DFT results

When BaAg8 (Cmcm) is calculated with r²SCAN, the total magnetic moment per atom is 0.00 μB per atom.
When TiPt5Cd2 (P4/mmm) is calculated with r²SCAN, the total magnetic moment per atom is 0.00 μB per atom.
When Sr5Sb2O2 (Ima2) is calculated with r2SCAN+rVV10, the total magnetic moment per atom is 0.00 μB per atom.
We ran r²SCAN on ReRuB4 (P-6m2) and found that its total magnetic moment per atom is 0.00 μB per atom.
We ran r²SCAN on La2Pd10PtGa3Th4O10 (Cmcm) and found that its total magnetic moment per atom is 0.00 μB per atom.
When Ag8Os13Te26 (C2/m) is calculated with r2SCAN+rVV10, the total magnetic moment per atom is 0.00 μB per atom.
We ran r²SCAN on SnNb2O5F (Pmm2) and found that its total magnetic moment per atom is 0.00 μB per atom.
We ran r2SCAN+D4 on GeSe (R-3m) and found that its total magnetic moment per atom is 0.00 μB per atom.
When SrMgPtO4 (Pnma) is calculated with r²SCAN, the total magnetic moment per atom is 0.00 μB per atom.
When HgAs4 (P2_12_12_1) is calculated with r²SCAN, the total magnetic moment per atom is 0.00 μB per atom.
When VS3 (P2_1/m) is calculated with r2SCAN+rVV10, the total magnetic moment per atom is 0.00 μB per atom.
We ran r2SCAN+rVV10 on Li2PtS2 (Immm) and found that its total magnetic moment per atom is 0.00 μB per atom.
We ran r²SCAN on FeSbAs (Pmn2_1) and found that its total magnetic moment per atom is 0.00 μB per atom.
When NiMnCr2O6 (R3) is calculated with r2SCAN+U, the total magnetic moment per atom is 0.70 μB per atom.
When AgSiTe3 (P-31m) is calculated with r2SCAN+D4, the total magnetic moment per atom is 0.00 μB per atom.
When Rb11Ag3O5 (R3m) is calculated with rev-vdW-DF2, the total magnetic moment per atom is 0.00 μB per atom.
When MgSnBi2 (I-42d) is calculated with r²SCAN, the total magnetic moment per atom is 0.00 μB per atom.
We ran r²SCAN on CaScAlSi2 (Pnma) and found that its total magnetic moment per atom is 0.00 μB per atom.
When AgThNTe (P4/nmm) is calculated with r2SCANh, the total magnetic moment per atom is 0.00 μB per atom.
When Pt3Bi2Sb (P6_3/mmc) is calculated with r2SCAN+rVV10, the total magnetic moment per atom is 0.00 μB per atom.
When LiGaGe2N4 (Pc) is calculated with HSE06, the total magnetic moment per atom is 0.00 μB per atom.
When Pd5Te2 (C2/m) is calculated with r²SCAN, the total magnetic moment per atom is 0.00 μB per atom.
We ran optB86b-vdW on (NH4)3Pb3BiTe4F4 (P3m1) and found that its total magnetic moment per atom is 0.00 μB per atom.
When SrMn2O3 (P-3m1) is calculated with r2SCAN+U, the total magnetic moment per atom is 0.00 μB per atom.
When bismuth sesquioxide (Iba2) is calculated with HSE06, the total magnetic moment per atom is 0.00 μB per atom.
We ran r²SCAN on LiHoMgWN4 (I-4) (remark: 4f moments left out) and found that its total magnetic moment per atom is 0.00 μB per atom.
When CsHf3Bi5 (P6/mmm) is calculated with r²SCAN, the total magnetic moment per atom is 0.00 μB per atom.
When FeRh3Be16Al4 (P-43m) is calculated with r²SCAN, the total magnetic moment per atom is 0.00 μB per atom.
When BaNb2O6 (R3m) is calculated with r²SCAN, the total magnetic moment per atom is 0.00 μB per atom.
We ran r2SCAN+rVV10 on Ag2CdSnSe3S (Cm) and found that its total magnetic moment per atom is 0.00 μB per atom.
When Ca3Bi2O8 (I4_1/a) is calculated with r²SCAN, the total magnetic moment per atom is 0.00 μB per atom.
When IrMoO4 (Cmmm) is calculated with r2SCAN+U, the total magnetic moment per atom is 0.18 μB per atom.